Calculations on Co3CuAl2 in P4mm with PET-OMat-S (machine-learned potential) (remark: without LO-TO splitting) yield an ω_max(Γ) of 331 cm-1.

Calculations on SrPtIn in P-62m with PBEsol (remark: without LO-TO splitting) yield an ω_max(Γ) of 153 cm-1.

With MACE-MPA-0 (machine-learned potential), we obtain for Mn2CrGeN in I4/mcm (remark: doubtful; without LO-TO splitting) an ω_max(Γ) of 466 cm-1.

Calculations on YLuO3 in R-3 with PBEsol (remark: without LO-TO splitting) yield an ω_max(Γ) of 590 cm-1.

Calculations on Y6RuGa2 in P-62m with PBEsol (remark: without LO-TO splitting) yield an ω_max(Γ) of 191 cm-1.

With PET-OMat-S (machine-learned potential), we obtain for SrMnNiGe2 in I-4m2 (remark: without LO-TO splitting) an ω_max(Γ) of 293 cm-1.

Calculations on V5Co8 in R-3m with MEAM (force field) (remark: without LO-TO splitting) yield an ω_max(Γ) of 362 cm-1.

Calculations on Mg5NiZn4 in P4/mmm with PET-OMat-S (machine-learned potential) (remark: without LO-TO splitting) yield an ω_max(Γ) of 295 cm-1.

With PBEsol, we obtain for CaRu2GeAs in I4mm (remark: without LO-TO splitting) an ω_max(Γ) of 287 cm-1.

With PBEsol, we obtain for LaCoIrGe2 in I-4m2 (remark: without LO-TO splitting) an ω_max(Γ) of 269 cm-1.

Calculations on CaSc4Ga5 in P4/mmm with PET-OMAD-S (machine-learned potential) (remark: without LO-TO splitting) yield an ω_max(Γ) of 232 cm-1.

With PET-OMat-S (machine-learned potential), we obtain for BaCu2HfSe4 in I222 (remark: without LO-TO splitting) an ω_max(Γ) of 272 cm-1.

With PBEsol, we obtain for Sc6Al2O in Fm-3m (remark: without LO-TO splitting) an ω_max(Γ) of 456 cm-1.

With PBEsol, we obtain for RuIr2Cu2Al4 in I-4m2 (remark: without LO-TO splitting) an ω_max(Γ) of 333 cm-1.

Calculations on NbSi2C3 in Imm2 with PBEsol (remark: without LO-TO splitting) yield an ω_max(Γ) of 772 cm-1.

Calculations on Sr3Mg2 in P4/mmm with PET-OMAD-S (machine-learned potential) (remark: without LO-TO splitting) yield an ω_max(Γ) of 167 cm-1.

With PBEsol, we obtain for In2S2Se in C2/c (remark: without LO-TO splitting) an ω_max(Γ) of 319 cm-1.

Calculations on Sc2Zn2O5 in P-3m1 with rigid-ion Morse (force field) (remark: without LO-TO splitting) yield an ω_max(Γ) of 805 cm-1.

Calculations on BeHgS2 in I-42d with PBEsol (remark: without LO-TO splitting) yield an ω_max(Γ) of 536 cm-1.

With r2SCAN, we obtain for Ti2MoFe in P4/mmm (remark: without LO-TO splitting) an ω_max(Γ) of 329 cm-1.

Calculations on Ni2Al5 in C2/c with PET-OMat-S (machine-learned potential) (remark: without LO-TO splitting) yield an ω_max(Γ) of 415 cm-1.

With PET-OMAD-S (machine-learned potential), we obtain for Ba4CaAg in P4/mmm (remark: without LO-TO splitting) an ω_max(Γ) of 117 cm-1.

With PBEsol, we obtain for CsTlO2 in R-3m (remark: without LO-TO splitting) an ω_max(Γ) of 399 cm-1.

With r2SCAN, we obtain for Sc4C2F in R-3m (remark: without LO-TO splitting) an ω_max(Γ) of 539 cm-1.

Calculations on HfCoAl2 in Cmcm with MACE-MPA-0 (machine-learned potential) (remark: without LO-TO splitting) yield an ω_max(Γ) of 374 cm-1.

With PBEsol, we obtain for Au7Ag6 in R-3m (remark: without LO-TO splitting) an ω_max(Γ) of 223 cm-1.

With PBEsol, we obtain for Rh2Pd in I4/mmm (remark: without LO-TO splitting) an ω_max(Γ) of 226 cm-1.

With PBEsol, we obtain for MgCdHg3Te5 in Imm2 (remark: without LO-TO splitting) an ω_max(Γ) of 260 cm-1.

Calculations on Hf2CoNi6 in C2/m with PET-OMat-S (machine-learned potential) (remark: without LO-TO splitting) yield an ω_max(Γ) of 390 cm-1.

With PBEsol, we obtain for Ta3Nb4Rh in P4/mmm (remark: without LO-TO splitting) an ω_max(Γ) of 213 cm-1.

Calculations on YSc2Pd4In in R-3m with PBEsol (remark: without LO-TO splitting) yield an ω_max(Γ) of 210 cm-1.

With PBEsol, we obtain for Ti3Ir2In3 in P-62m (remark: without LO-TO splitting) an ω_max(Γ) of 271 cm-1.